| crystal | case | theory | remark | quadrupole coupling C_Q of ⁶⁷Zn [MHz] |
|---|---|---|---|---|
| amorphous InGaZnO4 of low density (5.53 g/cm³) | Zn atom (bonded to 4 O at 1.92 to 2.10 Å), defect-free, quenched sample 4 | HSE06 on r2SCAN geometries | such values missed their lab check; a learned potential made the glass; the sign means little, as η is near 1 | 22.1 |